m-HfO2, nickel interstitial defect (Ni_i), spin magnetic moments of 1 and 0 μB in charge states +1 and 0, respectively | hybrid DFT (HSE06) (remark: a lower electronic state was found; one vibration describes it poorly; such barriers missed their lab check, and real ones can be far lower) | ΔEb for electron capture, q = +1 (classical, from potential energy curves along the configuration coordinate): 0.30 eV | Marcus-theory energy barrier to electron capture, initial charge +1: 0.07 eV
all-amorphous HfO2-on-SiO2 stack, O atom (bonded to 1 Si at 1.62 Å and 2 Hf at 2.06 to 2.34 Å; 4.0 Å from the defect's centre; 0.9 Å into the amorphous HfO2 from the interface) at an O vacancy with added H (charge +1; 1.2 Å into the amorphous HfO2 from the interface) in a stack | PBEsol ΔSCF on HSE06 geometries (remark: atoms' shifts narrowly missed their lab check; one small model of the interface) | O 1s core-electron binding energy shift (ΔCEBE), zeroed at the interior average of the amorphous HfO2 film without the defect: 1.15 eV | initial-state (IS) core-level shift ΔEIS of O 1s, with the mean binding energy inside the defect-free amorphous HfO2 taken as zero: 0.57 eV | final-state term in ΔEB(O 1s), taking the interior mean of the defect-free amorphous HfO2 as zero: 0.58 eV
alpha-quartz O2Si, silver-for-silicon substitution (Ag_Si), charge +1, spin 1, about C1 symmetry, nucleus: Ag with 4 O at 1.89 to 2.23 Å, part of the defect, 2.23 Å from the atom with the most spin | hybrid DFT (HSE06) (remark: transition-metal guests' couplings missed their lab check; a lower, rearranged state exists; may be spin-contaminated; the orbital term is left out, and may be large) | b(¹⁰⁷Ag) (A∥ = a + 2b): 3.57 MHz
bare hexagonal La2O3(0001), F atom (bonded to Mo; one of 3 alike) of intact adsorbed MoF6, coverage 0.83 per nm² | PBEsol ΔSCF on r2SCAN+rVV10 geometries (remark: not checked against measurements; partly dissociated, with a bond stretched by over 18%; at best metastable, as a reacted form is lower; a bond of the surface opens; a little less sure, as it converged slowly) | F 1s core-electron binding energy shift (ΔCEBE) relative to F bound to Mo in an isolated MoF6 molecule: -3.66 eV
diamond (C), complex of a nitrogen substitutional and a magnesium substitutional (N_C–Mg_C), charge +1, spin 1, about C3v symmetry, nucleus: C with 4 C at 1.52 to 1.55 Å, 2.31 Å from the atom with the most spin, mean of 3 alike | r2SCAN on HSE06 geometries | spin density integrated over the atom's Voronoi cell: 0.037 electrons
W migration in bulk Mo | DFT (r2SCAN) (remark: this method missed its lab check) | Ea (diffusion, incl. any defect formation): 4.71 eV
amorphous GaZnO_x (Ga/Zn = 2/1), O atom (neighbours Ga at 1.85 Å (which has 5 O), Zn at 1.88 Å (4 O), Zn at 1.95 Å (4 O)), defect-free quenched configuration #7 | r2SCAN ΔSCF (remark: not checked against measurements; a learned potential made the glass) | O 1s core-level shift (CLS) from the mean O binding energy in the pristine film: -0.82 eV
Si(111) covered with hydrogen except at the reacting site, gain peak (mostly the B-H stretch of BH3 bonded to Si; the higher in wavenumber of 2 such) in the infrared difference spectrum (after less before, reacting groups only, field normal to the surface, 20 cm-1 line width) of the step B2H6(g) → BH3* + BH3(g) (at two neighbouring top atoms (bare Si and bare Si)), simulation cell of 1.2 nm² | r2SCAN+rVV10 (remark: the product may have lower forms) | band position (harmonic approximation): 2450 1/cm